Computed values

Compound	Case	Functional	Remark	Result
gaseous HfCl(NMe2)3	name: chlorotris(dimethylamido)hafnium	G0W0@ωB97X-D3(BJ)//ωB97X-D3(BJ)	not checked against measurements	binding energy of occupied level 7 counted down from the HOMO, degenerate levels counted once 13.9 eV; binding energy of occupied level 8 counted down from the HOMO, degenerate levels counted once 15.1 eV; binding energy of occupied level 9 counted down from the HOMO, degenerate levels counted once 15.6 eV; binding energy of occupied level 10 counted down from the HOMO, degenerate levels counted once 16.1 eV; binding energy of occupied level 11 counted down from the HOMO, degenerate levels counted once 19.9 eV; binding energy of occupied level 12 counted down from the HOMO, degenerate levels counted once 22.9 eV
gaseous In(OMe)2	name: dimethoxoindium	G0W0@ωB97X-D3(BJ)//ωB97X-D3(BJ)	not checked against measurements	binding energy of occupied level 7 counted down from the HOMO, degenerate levels counted once 13.9 eV; binding energy of occupied level 8 counted down from the HOMO, degenerate levels counted once 14.7 eV; binding energy of occupied level 9 counted down from the HOMO, degenerate levels counted once 15.1 eV; binding energy of occupied level 10 counted down from the HOMO, degenerate levels counted once 15.3 eV; binding energy of occupied level 11 counted down from the HOMO, degenerate levels counted once 15.7 eV; binding energy of occupied level 12 counted down from the HOMO, degenerate levels counted once 21.4 eV
gaseous SiH(CF3)	name: hydrido(trifluoromethyl)silicon	G0W0@ωB97X-D3(BJ)//ωB97X-D3(BJ)	-	binding energy of occupied level 7 counted down from the HOMO, degenerate levels counted once 19.9 eV; binding energy of occupied level 8 counted down from the HOMO, degenerate levels counted once 20.0 eV
gaseous RhMeF	name: fluoro(methyl)rhodium	G0W0@ωB97X-D3(BJ)//ωB97X-D3(BJ)	not checked against measurements	binding energy of occupied level 7 counted down from the HOMO, degenerate levels counted once 11.9 eV; binding energy of occupied level 8 counted down from the HOMO, degenerate levels counted once 13.0 eV; binding energy of occupied level 9 counted down from the HOMO, degenerate levels counted once 13.2 eV; binding energy of occupied level 10 counted down from the HOMO, degenerate levels counted once 13.5 eV; binding energy of occupied level 11 counted down from the HOMO, degenerate levels counted once 13.8 eV; binding energy of occupied level 12 counted down from the HOMO, degenerate levels counted once 14.7 eV
gaseous Si(OMe)(OEt)	name: ethoxo(methoxo)silicon	G0W0@ωB97X-D3(BJ)//ωB97X-D3(BJ)	-	binding energy of occupied level 7 counted down from the HOMO, degenerate levels counted once 13.8 eV; binding energy of occupied level 8 counted down from the HOMO, degenerate levels counted once 14.8 eV; binding energy of occupied level 9 counted down from the HOMO, degenerate levels counted once 15.4 eV; binding energy of occupied level 10 counted down from the HOMO, degenerate levels counted once 15.8 eV; binding energy of occupied level 11 counted down from the HOMO, degenerate levels counted once 16.3 eV; binding energy of occupied level 12 counted down from the HOMO, degenerate levels counted once 16.6 eV
gaseous Ru(acac)	name: (acetylacetonato)ruthenium	G0W0@ωB97X-D3(BJ)//ωB97X-D3(BJ)	not checked against measurements; a ground state's spin is unsure	binding energy of occupied level 7 counted down from the HOMO, degenerate levels counted once 10.9 eV; binding energy of occupied level 8 counted down from the HOMO, degenerate levels counted once 12.5 eV; binding energy of occupied level 9 counted down from the HOMO, degenerate levels counted once 13.0 eV; binding energy of occupied level 10 counted down from the HOMO, degenerate levels counted once 13.6 eV; binding energy of occupied level 11 counted down from the HOMO, degenerate levels counted once 13.7 eV; binding energy of occupied level 12 counted down from the HOMO, degenerate levels counted once 14.2 eV
gaseous CdF	name: cadmium monofluoride	G0W0@ωB97X-D3(BJ)//ωB97X-D3(BJ)	not checked against measurements	binding energy of occupied level 7 counted down from the HOMO, degenerate levels counted once 33.0 eV
gaseous PtO(OH)	name: hydroxooxoplatinum	G0W0@ωB97X-D3(BJ)//ωB97X-D3(BJ)	not checked against measurements	binding energy of occupied level 7 counted down from the HOMO, degenerate levels counted once 13.0 eV; binding energy of occupied level 8 counted down from the HOMO, degenerate levels counted once 13.4 eV; binding energy of occupied level 9 counted down from the HOMO, degenerate levels counted once 13.7 eV; binding energy of occupied level 10 counted down from the HOMO, degenerate levels counted once 15.0 eV; binding energy of occupied level 11 counted down from the HOMO, degenerate levels counted once 15.1 eV; binding energy of occupied level 12 counted down from the HOMO, degenerate levels counted once 15.4 eV
gaseous i-C3F7OCH3	name: heptafluoroisopropyl methyl ether	G0W0@ωB97X-D3(BJ)//ωB97X-D3(BJ)	-	binding energy of occupied level 7 counted down from the HOMO, degenerate levels counted once 16.0 eV; binding energy of occupied level 8 counted down from the HOMO, degenerate levels counted once 16.5 eV; binding energy of occupied level 9 counted down from the HOMO, degenerate levels counted once 16.8 eV; binding energy of occupied level 10 counted down from the HOMO, degenerate levels counted once 17.3 eV; binding energy of occupied level 11 counted down from the HOMO, degenerate levels counted once 17.3 eV; binding energy of occupied level 12 counted down from the HOMO, degenerate levels counted once 17.7 eV
gaseous InMeI	name: iodo(methyl)indium	G0W0@ωB97X-D3(BJ)//ωB97X-D3(BJ)	not checked against measurements	binding energy of occupied level 7 counted down from the HOMO, degenerate levels counted once 13.3 eV; binding energy of occupied level 8 counted down from the HOMO, degenerate levels counted once 14.4 eV; binding energy of occupied level 9 counted down from the HOMO, degenerate levels counted once 20.3 eV; binding energy of occupied level 10 counted down from the HOMO, degenerate levels counted once 22.1 eV; binding energy of occupied level 11 counted down from the HOMO, degenerate levels counted once 24.8 eV
gaseous MnOF	name: fluorooxomanganese	G0W0@ωB97X-D3(BJ)//ωB97X-D3(BJ)	not checked against measurements; spin-contaminated	binding energy of occupied level 7 counted down from the HOMO, degenerate levels counted once 13.4 eV; binding energy of occupied level 8 counted down from the HOMO, degenerate levels counted once 13.8 eV; binding energy of occupied level 9 counted down from the HOMO, degenerate levels counted once 14.1 eV; binding energy of occupied level 10 counted down from the HOMO, degenerate levels counted once 14.3 eV; binding energy of occupied level 11 counted down from the HOMO, degenerate levels counted once 15.0 eV; binding energy of occupied level 12 counted down from the HOMO, degenerate levels counted once 15.1 eV
gaseous TiF(OH)3	name: fluorotrihydroxotitanium	G0W0@ωB97X-D3(BJ)//ωB97X-D3(BJ)	not checked against measurements	binding energy of occupied level 7 counted down from the HOMO, degenerate levels counted once 30.8 eV; binding energy of occupied level 8 counted down from the HOMO, degenerate levels counted once 35.0 eV
gaseous WOF4(AsH3)	name: (arsine)tetrafluorooxotungsten	G0W0@ωB97X-D3(BJ)//ωB97X-D3(BJ)	not checked against measurements	binding energy of occupied level 7 counted down from the HOMO, degenerate levels counted once 15.7 eV; binding energy of occupied level 8 counted down from the HOMO, degenerate levels counted once 16.3 eV; binding energy of occupied level 9 counted down from the HOMO, degenerate levels counted once 17.0 eV; binding energy of occupied level 10 counted down from the HOMO, degenerate levels counted once 17.4 eV; binding energy of occupied level 11 counted down from the HOMO, degenerate levels counted once 17.7 eV; binding energy of occupied level 12 counted down from the HOMO, degenerate levels counted once 18.1 eV
gaseous TiF4(OH2)	name: aquatetrafluorotitanium	G0W0@ωB97X-D3(BJ)//ωB97X-D3(BJ)	not checked against measurements	binding energy of occupied level 7 counted down from the HOMO, degenerate levels counted once 16.4 eV; binding energy of occupied level 8 counted down from the HOMO, degenerate levels counted once 17.4 eV; binding energy of occupied level 9 counted down from the HOMO, degenerate levels counted once 20.9 eV; binding energy of occupied level 10 counted down from the HOMO, degenerate levels counted once 34.4 eV; binding energy of occupied level 11 counted down from the HOMO, degenerate levels counted once 36.0 eV
gaseous Ir(C5Me5)(cod)	name: (1,5-cyclooctadiene)(pentamethylcyclopentadienyl)iridium	G0W0@ωB97X-D3(BJ)//ωB97X-D3(BJ)	not checked against measurements	binding energy of occupied level 7 counted down from the HOMO, degenerate levels counted once 9.5 eV; binding energy of occupied level 8 counted down from the HOMO, degenerate levels counted once 9.6 eV; binding energy of occupied level 9 counted down from the HOMO, degenerate levels counted once 10.8 eV; binding energy of occupied level 10 counted down from the HOMO, degenerate levels counted once 11.8 eV; binding energy of occupied level 11 counted down from the HOMO, degenerate levels counted once 11.9 eV; binding energy of occupied level 12 counted down from the HOMO, degenerate levels counted once 12.1 eV
gaseous Ru(NMe2)3	name: tris(dimethylamido)ruthenium	G0W0@ωB97X-D3(BJ)//ωB97X-D3(BJ)	not checked against measurements	binding energy of occupied level 7 counted down from the HOMO, degenerate levels counted once 11.9 eV; binding energy of occupied level 8 counted down from the HOMO, degenerate levels counted once 12.0 eV; binding energy of occupied level 9 counted down from the HOMO, degenerate levels counted once 12.8 eV; binding energy of occupied level 10 counted down from the HOMO, degenerate levels counted once 13.5 eV; binding energy of occupied level 11 counted down from the HOMO, degenerate levels counted once 14.8 eV; binding energy of occupied level 12 counted down from the HOMO, degenerate levels counted once 15.1 eV
gaseous ReOCl	name: chlorooxorhenium	G0W0@ωB97X-D3(BJ)//ωB97X-D3(BJ)	not checked against measurements	binding energy of occupied level 7 counted down from the HOMO, degenerate levels counted once 12.9 eV; binding energy of occupied level 8 counted down from the HOMO, degenerate levels counted once 13.2 eV; binding energy of occupied level 9 counted down from the HOMO, degenerate levels counted once 13.6 eV; binding energy of occupied level 10 counted down from the HOMO, degenerate levels counted once 14.2 eV; binding energy of occupied level 11 counted down from the HOMO, degenerate levels counted once 14.6 eV; binding energy of occupied level 12 counted down from the HOMO, degenerate levels counted once 15.3 eV
gaseous AsMe2(NHMe)	name: dimethyl(methylamino)arsine	G0W0@ωB97X-D3(BJ)//ωB97X-D3(BJ)	-	binding energy of occupied level 7 counted down from the HOMO, degenerate levels counted once 15.1 eV; binding energy of occupied level 8 counted down from the HOMO, degenerate levels counted once 15.9 eV; binding energy of occupied level 9 counted down from the HOMO, degenerate levels counted once 18.1 eV
gaseous AsMe2(SiMe3)	name: dimethyl(trimethylsilyl)arsine	G0W0@ωB97X-D3(BJ)//ωB97X-D3(BJ)	-	binding energy of occupied level 7 counted down from the HOMO, degenerate levels counted once 14.0 eV; binding energy of occupied level 8 counted down from the HOMO, degenerate levels counted once 14.5 eV; binding energy of occupied level 9 counted down from the HOMO, degenerate levels counted once 14.8 eV; binding energy of occupied level 10 counted down from the HOMO, degenerate levels counted once 15.3 eV; binding energy of occupied level 11 counted down from the HOMO, degenerate levels counted once 17.9 eV
gaseous MoClBr4	name: tetrabromochloromolybdenum	G0W0@ωB97X-D3(BJ)//ωB97X-D3(BJ)	not checked against measurements	binding energy of occupied level 7 counted down from the HOMO, degenerate levels counted once 11.9 eV; binding energy of occupied level 8 counted down from the HOMO, degenerate levels counted once 12.4 eV; binding energy of occupied level 9 counted down from the HOMO, degenerate levels counted once 12.8 eV; binding energy of occupied level 10 counted down from the HOMO, degenerate levels counted once 13.2 eV; binding energy of occupied level 11 counted down from the HOMO, degenerate levels counted once 13.4 eV; binding energy of occupied level 12 counted down from the HOMO, degenerate levels counted once 13.5 eV
gaseous CrO2Cl	name: chlorodioxochromium	G0W0@ωB97X-D3(BJ)//ωB97X-D3(BJ)	not checked against measurements	binding energy of occupied level 7 counted down from the HOMO, degenerate levels counted once 13.2 eV; binding energy of occupied level 8 counted down from the HOMO, degenerate levels counted once 13.3 eV; binding energy of occupied level 9 counted down from the HOMO, degenerate levels counted once 14.0 eV; binding energy of occupied level 10 counted down from the HOMO, degenerate levels counted once 14.3 eV; binding energy of occupied level 11 counted down from the HOMO, degenerate levels counted once 14.6 eV; binding energy of occupied level 12 counted down from the HOMO, degenerate levels counted once 14.7 eV
gaseous AsOF3	name: trifluorooxoarsenic	G0W0@ωB97X-D3(BJ)//ωB97X-D3(BJ)	not checked against measurements	binding energy of occupied level 7 counted down from the HOMO, degenerate levels counted once 22.8 eV; binding energy of occupied level 8 counted down from the HOMO, degenerate levels counted once 31.2 eV; binding energy of occupied level 9 counted down from the HOMO, degenerate levels counted once 38.8 eV; binding energy of occupied level 10 counted down from the HOMO, degenerate levels counted once 39.9 eV
gaseous MoCl4(NH2)	name: amidotetrachloromolybdenum	G0W0@ωB97X-D3(BJ)//ωB97X-D3(BJ)	not checked against measurements	binding energy of occupied level 7 counted down from the HOMO, degenerate levels counted once 11.9 eV; binding energy of occupied level 8 counted down from the HOMO, degenerate levels counted once 12.3 eV; binding energy of occupied level 9 counted down from the HOMO, degenerate levels counted once 12.7 eV; binding energy of occupied level 10 counted down from the HOMO, degenerate levels counted once 12.7 eV; binding energy of occupied level 11 counted down from the HOMO, degenerate levels counted once 12.9 eV; binding energy of occupied level 12 counted down from the HOMO, degenerate levels counted once 13.2 eV
gaseous HO2	name: hydroperoxyl radical	G0W0@ωB97X-D3(BJ)//ωB97X-D3(BJ)	not checked against measurements	binding energy of occupied level 7 counted down from the HOMO, degenerate levels counted once 19.8 eV; binding energy of occupied level 8 counted down from the HOMO, degenerate levels counted once 27.0 eV; binding energy of occupied level 9 counted down from the HOMO, degenerate levels counted once 28.2 eV; binding energy of occupied level 10 counted down from the HOMO, degenerate levels counted once 36.7 eV; binding energy of occupied level 11 counted down from the HOMO, degenerate levels counted once 37.6 eV